DFT results

TiGeSi2O8 in Pm, #6
functional: PBEsol
formation energy per atom: -2.6 eV atom⁻¹

Pb4CGe3 in P3m1, #156
functional: SevenNet-l3i5 (machine-learned potential)
remark: doubtful: it relaxed to a cell whose proportions differ from the given one's by over 8%
formation energy per atom: 0.6 eV atom⁻¹

NiCuAl2 in Cmme
functional: PBEsol
formation energy per atom: -0.4 eV atom⁻¹

SrPbSCl2 in P2/m
functional: r2SCAN+rVV10
formation energy per atom: -1.9 eV atom⁻¹

WVTe4 in Cm, #8
functional: LDA
remark: doubtful: it includes the strain energy of another functional's geometry
formation energy per atom: -0.2 eV atom⁻¹

BaHfSe3 in P63/mmc
functional: HSE06
remark: doubtful: it includes the strain energy of another functional's geometry
formation energy per atom: -1.8 eV atom⁻¹

Ti6RuRh in I4/mmm, #139
functional: r2SCAN
formation energy per atom: -0.4 eV atom⁻¹

PbSn2ZnTe4 in P4mm, #99
functional: r2SCAN
formation energy per atom: -0.3 eV atom⁻¹

Sc2In2SbTe3 in Imm2, #44
functional: HSE06
remark: doubtful: it includes the strain energy of another functional's geometry
formation energy per atom: -0.8 eV atom⁻¹

ZrTaTi2Si4 in Pmmm
functional: optB88-vdW
remark: doubtful: it includes the strain energy of another functional's geometry
formation energy per atom: -0.4 eV atom⁻¹

Ti2MnIr2CoAl2 in P-4m2, #115
functional: PBEsol
formation energy per atom: -0.8 eV atom⁻¹

EuIn2 in Imma, #74
functional: PBEsol
formation energy per atom: -0.5 eV atom⁻¹